Q: What does r²SCAN+rVV10 give for the reaction OH(surface) + 1/2 Cl2(g) → Cl(surface) + 1/2 O2(g) + 1/2 H2(g) on Si(111) (top Si atoms each bonded to one OH) after replacing 7.8 OH/nm² with Cl (1.15 nm² cell) (remark: this method missed its lab check on metals)?
A: The average reaction energy from zero to this coverage is 1.39 eV.